{"formula": "cubic Au (111)/orthorhombic YCuS2 (001) stack", "xc": "r2SCAN+rVV10", "minimum atom–atom distance between film and substrate [Å]": 2.55, "interface dipole potential step ΔV [eV]": 0.699}